Computed values

According to HSE06, orthorhombic Pb3CdS4 in Imm2, no. 44 has an E_f of -0.5 eV per atom.

According to PBEsol, rhombohedral V3Cr3Ge2 in R32, no. 155 has an E_f of -0.3 eV per atom.

At the PBEsol level, Sc2GeTe in P63/mmc shows an E_f of -1.1 eV per atom.

At the LDA level, orthorhombic ZrHf2S in Cmcm, no. 63 (remark: doubtful: it includes the strain energy of another functional's geometry) shows an E_f of -0.9 eV per atom.